Calculated properties

The reaction Si-H* + Ru(EtCp)(dmpd) → Si-Ru(EtCp)* + Hdmpd (Ru(EtCp)(dmpd) = (2,4-dimethylpentadienyl)(ethylcyclopentadienyl)ruthenium) on silicon (100) surface, 2×1 dimer reconstruction, with one hydrogen atom on each dimer atom (in-plane cell area 1.18 nm², pressure of the gas 10 Pa) was studied in transition-state theory on HSE06-D3(BJ)//r²SCAN+rVV10 (remark: r2SCAN+rVV10 missed its lab check on sticking probabilities; crowded by its periodic images), where its Arrhenius activation energy E_a with the adsorbed state as initial state, T = 250 °C equals 1.65 eV, its log10 of the first-order rate constant for reaction of the adsorbed species, in s⁻¹, at 250 °C equals -2.7, its common logarithm of the rate coefficient for the reverse process (per second) at 250 °C equals -1.4 and its log10 of the reaction probability at 250 °C equals -13.9.

Within transition-state theory on HSE06-D3(BJ)//r²SCAN+rVV10, the reaction O-H* + Si2H6 → O-SiH3* + SiH4 on amorphous Al2O3 with 7.2 OH per nm² (1.11 nm² cell, gas at 10 Pa) (remark: r2SCAN+rVV10 missed its lab check on sticking probabilities; includes a surface proton's move; one patch of a glass that a learned potential made; other bonds change too; the slab has a lower form) is found to have an Arrhenius activation energy E_a with the adsorbed state as initial state, T = 250 °C of 0.85 eV and a log10 of the first-order rate constant for reaction of the adsorbed species, in s⁻¹, at 250 °C of 3.4.

Within transition-state theory on optB88-vdW//r²SCAN+rVV10, the reaction HfCp(NMe2)3 → C11H22HfN3* + H* (by C-H scission; HfCp(NMe2)3 = (cyclopentadienyl)tris(dimethylamido)hafnium) at a full inhibitor layer of acetylacetone (enol) (bound by Hacac → C5H7O2* + ½ H2; 2.7 per nm²) on clean (110) surface of tungsten (in-plane cell area 1.48 nm², pressure of the gas 10 Pa) (remark: not checked against measurements; with estimated vibrations) is found to have an Arrhenius activation energy E_a with the adsorbed state as initial state, T = 250 °C of 2.21 eV, a log10 of the first-order rate constant for reaction of the adsorbed species, in s⁻¹, at 250 °C of -13.0 and a log10 of the reaction probability at 250 °C of -23.9.

The reaction MoO2Cl2 → MoO2Cl* + Cl* at a full inhibitor layer of acetylacetone (enol) (bound by Hacac → C5H7O2* + ½ H2; 2.7 per nm²) on bare Cu(111) (1.48 nm² cell, gas at 10 Pa) was studied in transition-state theory on r²SCAN+rVV10 (remark: not checked against measurements; from a constrained structure, not a true saddle; the adsorbed precursor is ionized, so this holds only at about one per cell; the inhibitors move aside, over an unknown barrier; the top may be a constrained point on the way into the layer; with estimated vibrations), where its Arrhenius activation energy E_a with the adsorbed state as initial state, T = 400 °C equals 0.13 eV, its lg(A/s⁻¹) for the forward reaction of the adsorbed reactant, T = 400 °C equals 12.2, its log10 of the first-order rate constant for reaction of the adsorbed species, in s⁻¹, at 400 °C equals 11.2 and its log10 of the gross forward rate per site in s⁻¹ at 400 °C, not corrected for the reverse reaction equals 3.3.